Task: estimate the r²SCAN ΔSCF on r²SCAN+rVV10 geometries result for a Cl atom (in ClSi; bonded to Si) of the adsorbed product of the step O-H* + (O)2SiCl2* → (O)3SiCl* + HCl (earlier: SiCl4 binds at O-H and loses Cl as HCl, then the grafted group loses Cl as HCl to another O-H) on amorphous SiO2 with 4.1 OH per nm² (coverage 0.69 per nm²) (remark: not checked against measurements; one small patch, and a learned potential made the glass; the surface is metastable, as it has a lower form; the product may have lower forms).
Answer: Cl 2p3/2 XPS chemical shift referenced to the Cl atom bonded to Si in the free SiCl₄ molecule -0.93 eV, Cl 2p3/2 initial-state shift vs. Si-bound Cl in SiCl₄(g) -0.44 eV and final-state component ΔE_final of the Cl 2p3/2 shift from Cl bonded to Si in SiCl₄ gas -0.49 eV